DFT results

KOsOBr4 (C2/m), sheet, 1 layer | DFT (LDA) (remark: doubtful: it includes the strain energy of another functional's geometry) | formation energy -1.06 eV per atom
Ti3Mo4RuN8 (Cm), neutral N monovacancy (V_N) (site 5 of 8), 32-atom cell | DFT (r2SCAN) | mean outward shift of the defect site's first shell of neighbours 0.031 Å | largest shift of a host atom 0.088 Å
TiW3 (R-3m) | WC | theoretical band gap 0.00 eV
Cd4HgTe5(100) (I-4m2), 4.6 Å film | rev-vdW-DF2 | electron affinity 3.50 eV